Simulation summary

LDA gives CsKH<sub>2</sub>F<sub>4</sub> [I422, tetragonal] (remark: doubtful: it includes the strain energy of another functional's geometry) a mixing energy relative to KHF<sub>2</sub> and CsHF<sub>2</sub> in the I4/mcm structure of 32.63 meV atom⁻¹.